Simulation summary

Crystal	Symmetry	System	Method	OH adsorption energy (BEEF-vdW) [eV]	Cl adsorption energy (BEEF-vdW) [eV]	BEEF-vdW adsorption energy of Cl relative to that of OH [eV]
Nd2Au2Zn15	R-3m	(0001) surface	BEEF-vdW, on RPBE's structures	-1.02	-1.74	-0.72